Task: estimate the LAK with a full core hole on r2SCAN geometries result for an O atom (neighbours Zn at 1.97 Å (which has 4 O), Zn at 2.03 Å (5 O), In at 2.21 Å (6 O), In at 2.22 Å (6 O); 3.74 Å from the defect) at an O vacancy (charge +2; the missing O was bonded to 3 In; nearest metals In at 2.1 Å, In at 2.3 Å, In at 2.9 Å, Zn at 2.9 Å and Zn at 3.1 Å) in non-crystalline In-Zn oxide of metal composition In:Zn = 1:5 (spectral broadening 1 eV, measured ZnO peak used as the energy calibration standard) (remark: such values missed their lab check; a learned potential made the glass; includes a lasting rearrangement of the glass).
Answer: O K-edge absorption threshold (taken at a cross-section of 0.25 Mb) 531.56 eV, intensity-weighted mean energy of the O K-edge absorption (528–548 eV) 538.40 eV, energy of the 1st of 3 peaks in the oxygen K-edge X-ray absorption spectrum 533.6 eV, E_peak (O K-edge XAS, 2nd of 3 peaks) 537.0 eV and hν at O K-edge XAS peak 3 of 3 539.1 eV

Q: What does LAK on r2SCAN geometries give for an O atom (bonded to 2 In and 1 Ga; 2.74 Å from the defect) at an O vacancy holding two H (charge 0; as two H on metals; the missing O was bonded to 2 In and 2 Ga; nearest metals In at 1.9 Å, Ga at 2.1 Å, In at 2.1 Å, Ga at 2.9 Å and Ga at 3.4 Å) in amorphous In-Ga oxide (In:Ga = 2:1) (remark: such values missed their lab check; a learned potential made the glass; includes a lasting rearrangement of the glass)?
A: The electric quadrupole coupling constant C_Q of the O-17 nucleus is 2.80 MHz.